DFT results

## hydroxylated rutile SnO2(110), with 4.7 terminal OH and 4.7 bridging OH per nm², surface Sn atom (bonded to 6 O; 2.0 Å below the surface's top heavy atom; one of 12 alike)
HSE06 ΔSCF on r²SCAN+rVV10 geometries results
remark: its lab check passed, but had no case like this
ΔBE(Sn 3d5/2) vs. the substrate peak: 0.08 eV

## gas-phase dissociation Zn(NEt2)2 → Zn(NEt2) + NEt2
B2GP-PLYP-D3(BJ)//ωB97X-D3(BJ) results
remark: not checked against measurements
bond cleavage energy at 0 K: 3.17 eV

## amorphous Al₂O₃ capacitor with W(110) electrodes and 6.2 excess O atoms per nm², O atom (bonded to 3 W at 2.04 to 2.20 Å; 1.3 Å outside the electrode's outer plane) in a stack
PBEsol ΔSCF on r²SCAN geometries results
remark: atoms' shifts narrowly missed their lab check; one small model of the interface; the stack has a lower, rebuilt form; the oxide's binding energies are probably too high
BE(O 1s) from the Fermi level after calibration against a single measured line: 531.02 eV

## reaction Co(iPr-amd)2(g) + AlH3(N(CH3)3)(g) → CoAl(s) + 2 CH3CN(g) + 6 C2H4(g) + 3 HCN(g) + 13/2 H2(g), iPr-amd: N,N'-diisopropylacetamidinate
RPBE//rev-vdW-DF2 results
remark: this method missed its lab check, putting depositions too far uphill
reaction energy (electronic): 8.20 eV
ΔrG at 200 °C, pi = 1 bar for every gas: -4.83 eV
ΔrG at 300 °C, pi = 1 bar for every gas: -7.13 eV
ΔrG at 400 °C, pi = 1 bar for every gas: -9.43 eV

## the product complex of the gas-phase ligand exchange Ru(CH3)Cp(CO)2 + BH3 → RuHCp(CO)2 + BH2CH3, singlet
ωB97X-D3(BJ) results
entropy minus the summed entropies of the isolated reactants, all at 1 bar and 298 K: -138.4 J/(mol K)
additional inter-reactant Ru–B bond distance: 2.78 Å
MBO of the extra Ru–B bond between the two reactants: 0.17
Hirshfeld charge of the first reactant fragment: 0.26 e

## monoclinic hafnia in P2₁/c, No. 14, P_{O} center, on the O site with 3 Hf neighbours at a mean 2.08 Å, net spin 0 μB at charge +7 and 1 μB at charge +6
HISS results
remark: it has rearranged away from the named sites; one charge is never the lowest (negative U); an unsure charge correction; the host also self-traps holes; such barriers missed their lab check, and real ones can be far lower
height of the crossing point above the initial-state minimum in the configuration coordinate diagram, hole capture at q = +6: 0.11 eV
ΔEb for h⁺ capture (Marcus), initial charge state +6: 0.23 eV

## amorphous SiO2 with 4.1 OH per nm², bis(cyclopentadienyl)ruthenium adsorbed on a full inhibitor layer of acetic acid (bound by AcOH + OH* → C2H3O2* + H2O; 3.4 per nm²), less one molecule per cell,, 1.45 nm² cell
transition-state theory on ωB97M-V//r²SCAN+rVV10 results
remark: not checked against measurements; one patch of a glass that a learned potential made; the slab has a lower form; with estimated vibrations
Arrhenius activation energy of molecular desorption at 250 °C: 0.58 eV
log10[k_des,mol (s⁻¹)] at 150 °C: 9.3
log10[k_des,mol (s⁻¹)] at 250 °C: 10.7
log10[k_des,mol (s⁻¹)] at 350 °C: 11.6

## m-phase ZrO₂ (P21/c) with a titanium content of 37.5% of all cations, stress-free, one quasi-random Zr20Ti12O64 cell
PBEsol results
orientationally averaged static dielectric constant, clamped cell: 25.9
minimum principal static dielectric constant (clamped, constant strain): 19.2
intermediate principal clamped static permittivity ε^S: 26.1
highest principal static k value at fixed strain: 32.3

## the gas-phase ion-pair formation e⁻ + InMe(AsH3) → In(AsH3)⁺ + CH3⁻ + e⁻
r²SCAN-D4//ωB97X-D3(BJ) results
remark: not checked against measurements
thermodynamic threshold energy at 0 K: 7.55 eV

## amorphous indium gallium zinc oxide with an atomic ratio of In:Ga:Zn = 5:1:6, Zn atom (bonded to 4 O at 1.97 to 2.00 Å), defect-free, quenched sample 3
LAK on r²SCAN geometries results
remark: such values missed their lab check; a learned potential made the glass
⁶⁷Zn quadrupole coupling C_Q (eQV_zz/h): 11.3 MHz

## Cu_2/1T-PtSe₂ (monolayer), lowest flat-lying form
r²SCAN+rVV10 results
shortest intracluster Cu–Cu distance: 2.37 Å
distance to the nearest surface Se atom: 2.36 Å
Q_Bader of the cluster: 0.57 e
cluster net spin magnetic moment from Hirshfeld analysis: 0.0 μB
E_adh (vs. isolated cluster at its as-adsorbed geometry, positive if bound): 2.36 eV

## 2×1-reconstructed clean Si(001), reaction SiH3CH3(g) → SiH2CH3* + H* (dissociative adsorption; SiH2CH3 goes to the As atom and H to the Si atom) at the two atoms of one dimer (bare Si and bare As), 2.36 nm² cell
r²SCAN+rVV10 results
ZPE correction to the activation barrier, relative to the adsorbed state: -0.02 eV
ZPE correction to the transition state energy, referenced to the separated reactants: 0.01 eV
change in the pre-reaction adsorption energy on including ZPE: 0.03 eV
zero-point energy correction to the reaction energy from the separated reactants to the product: 0.05 eV

## N on O's site in amorphous In-Ga-Zn oxide (In:Ga:Zn = 2:1:2), at an O site originally bonded to Zn at 1.93 Å, Zn at 1.93 Å, In at 2.16 Å, In at 2.22 Å
DD-PBE0 results
remark: a learned potential made the glass; not checked against measurements, and a related check on crystals missed; one site in one model
ΔE_rxn of O vacancy filling (½N₂ reference, charge 0 → -1, EF = EC, negative when favored): -0.31 eV
ΔE_rxn of O vacancy filling (½N₂ reference, charge +2 → -1, EF = EC, negative when favored): -1.27 eV

## amorphous In-Ga-Zn oxide (In:Ga:Zn = 10:1:1), O atom (bonded to 2 In and 1 Ga; 3.16 Å from the defect) at an O vacancy holding one H (charge -1; as H on metal; the missing O was bonded to 3 In; nearest metals Ga at 1.6 Å, In at 2.1 Å, In at 2.1 Å, In at 2.2 Å and In at 3.9 Å)
r2SCAN results
remark: not checked against measurements; a learned potential made the glass; it may ionize in a larger cell; metals trap two of the electrons, and in HSE06 such forms are almost never as stable as charge +1; without the cell's charged background, about 0.2 eV higher per unit of positive charge; with the core hole its sign may differ
initial-state O 1s core-level binding energy shift relative to the O average in the defect-free film: 0.40 eV
initial-state oxygen 1s core-electron binding energy minus that of the same atom without the defect: -0.10 eV

## H-covered Si(110), reaction SnCl2(g) + H* → SnHCl2* (insertion in a surface bond) at a surface Si atom, 1.25 nm² cell
transition-state theory on HSE06-D3(BJ)//r²SCAN+rVV10 with a CCSD(T) cluster correction results
remark: not checked against measurements
log10(k/s⁻¹) from the adsorbed state at 800 °C: 4.4
log10(k/s⁻¹) from the adsorbed state at 1000 °C: 5.7

## gaseous ReF5, name: rhenium pentafluoride
r²SCAN-D4//ωB97X-D3(BJ) results
remark: the singlet is spin-contaminated, so the true gap is probably about twice this
electronic energy of the singlet state with respect to the triplet state: 0.36 eV

## BaTiO₃(001) thin-film capacitor (polar tetragonal P4mm phase) with Ir-terminated IrAl(001) electrodes at zero bias (short circuit), 16 cation planes thick, ending in TiO2 below and BaO above, CsCl-type IrAl strained to fit the film, abrupt single-domain model, polarized away from the top interface, at the interface that the polarization points away from
r²SCAN+rVV10 results
remark: not checked against measurements; the electrode is strained by up to 6.2%
number of contacts from film O to electrode Ir, normalized by interface area: 6.4 per nm²
closest O(film)···Ir(electrode) contact: 2.08 Å
mean contact distance d(O_film–Ir_electrode): 2.08 Å
number of contacts from film Ba to electrode Ir, normalized by interface area: 31.8 per nm²
closest Ba(film)···Ir(electrode) contact: 2.79 Å
mean contact distance d(Ba_film–Ir_electrode): 3.58 Å

## a-In-Zn-O (cation ratio In:Zn = 1:3), O atom (neighbours Zn at 1.92 Å (which has 4 O), In at 2.09 Å (6 O), In at 2.15 Å (5 O)), defect-free, quenched sample 1, 1 eV broadening, energy scale calibrated to ZnO's measured peak
r²SCAN with a full core hole results
remark: such values missed their lab check; a learned potential made the glass
photon energy at which the O K-edge absorption cross section first reaches 0.25 Mb: 531.49 eV
spectral centroid Ec of the oxygen K-edge absorption in the range 528 to 548 eV: 538.31 eV
location of the 1st of 3 maxima in the O K-edge absorption cross-section: 533.3 eV
photon energy of O K-edge absorption peak 2 of 3: 536.5 eV
O K-edge absorption peak energy (3rd of 3 peaks): 538.7 eV

## CaCu₅ in P6/mmm, No. 191
r2SCAN results
remark: not checked against measurements
Ca s contribution to the projected density of states at the Fermi level: 8 %
PDOS_Ca-p(EF)/ΣPDOS(EF): 2 %
percentage Ca d character of the projected density of states at the Fermi level: 6 %
Cu s contribution to the projected density of states at the Fermi level: 36 %
PDOS_Cu-p(EF)/ΣPDOS(EF): 21 %
percentage Cu d character of the projected density of states at the Fermi level: 27 %

## SnS-type phase of monolayer SnS, at +2% biaxial strain, relaxed from a polar start
HSE06 on r²SCAN+rVV10 geometries results
remark: not checked against measurements
valence-band maximum (VBM) at Γ vs. vacuum above the slab: -5.235 eV
conduction band edge at a fraction 0.80 of the path from Γ to Y with respect to the vacuum level above the slab: -2.880 eV

## amorphous In-Ga-Zn oxide (In:Ga:Zn = 1:4:1), O atom (bonded to 3 Ga; 3.17 Å from the defect) at an O vacancy (charge +2; the missing O was bonded to 1 In and 2 Ga; nearest metals In at 2.2 Å, Ga at 2.7 Å, Ga at 2.8 Å, In at 3.3 Å and Ga at 3.5 Å)
r2SCAN results
remark: not checked against measurements; a learned potential made the glass; without the cell's charged background, about 0.2 eV higher per unit of positive charge; with the core hole its sign may differ
initial-state O 1s core-level binding energy shift relative to the O average in the defect-free film: 0.18 eV
initial-state oxygen 1s core-electron binding energy minus that of the same atom without the defect: 0.07 eV

## Sn-doped orthorhombic Pbcn Hf₀.₅Zr₀.₅O₂ with 6.25% of cation sites doped, stress-free, one quasi-random Hf15Zr15Sn2O64 cell
r2SCAN results
remark: not checked against measurements
computed VBM–CBM gap (counting any defect levels): 4.75 eV

## aqueous conversion of [Sr(C2H3O2)(H2O)8]⁺ (capped square antiprismatic, singlet, ligand bound by 1 carboxyl O) to [Sr(C2H3O2)(H2O)6]⁺ (dodecahedral, singlet, ligand bound by 2 carboxyl O), balanced by liquid water; ligand, in any protonation state: acetate
ωB97M-V/SMD//B3LYP-D4 with no outer waters results
remark: not checked against measurements
standard Gibbs free energy change at 25 °C: -12.0 kJ mol⁻¹

## gaseous SiH2ClI, name: chloroiodosilane
CCSD(T)//ωB97X-D3(BJ) results
remark: not checked against measurements
adiabatic electron affinity EA_ad: 0.73 eV
anion vertical detachment energy: 2.44 eV